| Compound | Space group | Case | Theory | Remark | Result |
|---|---|---|---|---|---|
| Y2RuAu | P4/mmm, No. 123 | neutral Ru vacancy, Ru-rich | DFT-r2SCAN | - | formation enthalpy 1.03 eV |
| Li2Mg2P3O9N | P213 | O vacancy, site 12b at 0.01 0.89 0.21 | r²SCAN with HSE06 band edges | further charges may be stable | (2+/0) level relative to the valence band maximum 2.56 eV; (2+/0) level's depth below the conduction band minimum 4.89 eV; (0/-) level relative to the valence band maximum 5.96 eV; (0/-) level's depth below the conduction band minimum 1.49 eV; (-/2-) level relative to the valence band maximum 6.70 eV; (-/2-) level's depth below the conduction band minimum 0.75 eV |
| orthorhombic LaScO3 | Pnma | (100) surface, ending in 2 O over LaO | DFT-r2SCAN | - | displacement of surface oxygen atoms away from the middle of the slab -0.31 Å |
| Zn2Ge2AsP3 | C2, No. 5 | (11-1) facet, ZnGeAsP-terminated, with ZnGeP2 beneath, from the bulk band edges | DFT-HSE06 | - | valence band maximum below the vacuum level 5.47 eV |
| α-quartz silica | - | interstitial Fe diffusion, singly positive, unpaired electrons: 3 | DFT-r2SCAN | this method missed its lab check | diffusion barrier along [0 0 1] 0.17 eV |
| MgCdZn2Te4 | I-42m, No. 121 | Li-on-Cd substitution | DFT-HSE06 | further charges may be stable | (0/-) level relative to the valence band maximum 0.07 eV; (0/-) level's depth below the conduction band minimum 2.17 eV |
| Ca2GaNbO6 | C2/m, No. 12 | (110) facet, terminated by a half-occupied layer of Ga, with O beneath | DFT-r2SCAN | - | occupied surface-state energy referenced to the valence band top 0.16 eV; depth of empty surface states below the conduction band minimum 0.30 eV; tensile surface stress τ averaged over in-plane directions -0.7 N/m |
| ScSe2 | C2/m, No. 12 | Sb-on-Se substitution, 4i site at (0.46, 0, 0.79), under the growth conditions most favorable for the defect | r²SCAN with HSE06 band edges | further charges may be stable | energy of formation for net charge +3 with the electron chemical potential at the VBM 1.60 eV; energy of formation for net charge +1 with the electron chemical potential at the VBM 2.02 eV; energy of formation for net charge -1 with the electron chemical potential at the VBM 2.82 eV |
| Ca2Bi2Se5 | P-3m1, No. 164 | Se vacancy, Wyckoff 2d, x = 1/3, y = 2/3, z = 0.41 | r²SCAN+rVV10 with HSE06 band edges | - | number of unpaired electrons (q = +2) 0.00; number of unpaired electrons (q = +1) 1; number of unpaired electrons (q = 0) 0.00; number of unpaired electrons (q = -2) 0.00 |
| Y3MoO7 | C2221 | (001) surface, ending in 2 O over YMo, from the bulk band edges | DFT-HSE06 | - | valence band maximum below the vacuum level 5.02 eV |
| BiInO2 | P63/mmc, No. 194 | (10-11) facet, terminated by a half-occupied layer of In, with O beneath | DFT-r2SCAN | - | surface formation energy 0.76 J/m^2 |
| Sr6YAl(BO3)6 | R-3, No. 148 | La-on-Sr substitution, defect formation energy minimized over growth conditions | r²SCAN with HSE06 band edges | further charges may be stable | energy of formation for net charge +1 with the electron chemical potential at the VBM -3.85 eV; energy of formation for net charge 0 with the electron chemical potential at the VBM 1.88 eV; energy of formation for net charge -1 with the electron chemical potential at the VBM 7.48 eV; energy of formation for net charge -2 with the electron chemical potential at the VBM 13.95 eV; energy of formation for net charge -3 with the electron chemical potential at the VBM 20.14 eV |
| stibioclaudetite (SbAsO3) | - | O vacancy, Wyckoff 4e, x = 0.14, y = 0.21, z = 0.57 | r²SCAN+rVV10 with HSE06 band edges | further charges may be stable | (2+/0) level relative to the valence band maximum 1.58 eV; (2+/0) level's depth below the conduction band minimum 2.92 eV; (0/2-) level relative to the valence band maximum 3.67 eV; (0/2-) level's depth below the conduction band minimum 0.82 eV |
| AlSiSe3 | P-31m | Al vacancy | r²SCAN+rVV10 with HSE06 band edges | further charges may be stable | (2-/3-) level relative to the valence band maximum 1.89 eV; (2-/3-) level's depth below the conduction band minimum 0.62 eV |
| GeMoO4 | I41md, No. 109 | (100) facet, O-terminated, with GeMoO2 beneath | DFT-r2SCAN | - | WF 5.12 eV |
| Ag3NSeO3 | R3c, No. 161 | Sr-on-Ag substitution, atomic chemical potentials pinned by the products of host decomposition | r²SCAN with HSE06 band edges | - | energy of formation for net charge +1 with the electron chemical potential at the VBM 0.60 eV; energy of formation for net charge 0 with the electron chemical potential at the VBM 2.38 eV |
| SrCu2Ge2 | I4/mmm | (103) surface, ending in Cu over Ge | DFT-r2SCAN | - | tensile surface stress τ averaged over in-plane directions -0.1 N/m |
| Bi3Se4 | R-3m, No. 166 | tungsten dissolved at low concentration | r²SCAN+rVV10 | it replaces Se | ΔH_soln (at solute saturation) 2.05 eV; volume change -1.7 Å³ per solute atom |
| Tm4O4(BO3)Cl | P21/c, No. 14 | O self-interstitial | r²SCAN with HSE06 band edges | - | 0–0 transition energy for electron capture starting from charge state -1 3.84 eV; relaxation energy for electron capture in charge state -1 1.58 eV; average vibrational quantum for electron capture by a centre of charge -1 64 meV; lower bound on the Huang–Rhys factor S for electron capture in charge state -1 24.7; classical barrier height E_b for radiationless electron capture at defect charge -1 0.80 eV; peak photon energy emitted if electron capture by the -1 charge state is radiative 2.25 eV |
| MgCd7Te8 | F-43m, No. 216 | (110) facet, terminated by a half-occupied layer of Cd4Te4, with MgCd3Te4 beneath, from the bulk band edges | DFT-HSE06 | - | valence band maximum below the vacuum level 5.97 eV |
| AgCuAl2S4 | I-42m, No. 121 | H at an interstitial site | DFT-HSE06 | - | (+/-) level relative to the valence band maximum 1.23 eV; (+/-) level's depth below the conduction band minimum 1.35 eV |
| CsHoCdTe3 | Cmcm, No. 63 | Ho vacancy | r²SCAN+rVV10 with HSE06 band edges | further charges may be stable | non-4f unpaired-electron count for net charge +1 0.00; non-4f unpaired-electron count for net charge -1 0.00; non-4f unpaired-electron count for net charge -2 1; non-4f unpaired-electron count for net charge -3 0.00 |
| Cu4CdZnSn2S8 | P-42m, No. 111 | (110) facet, CdZnSn2S4-terminated, with Cu4S4 beneath | DFT-r2SCAN | - | WF 5.30 eV |
| Cu2CdGeSe2S2 | C2, No. 5 | Cd vacancy, defect formation energy minimized over growth conditions | r²SCAN with HSE06 band edges | - | formation energy ΔE_f with the Fermi level at the center of the bandgap 1.12 eV |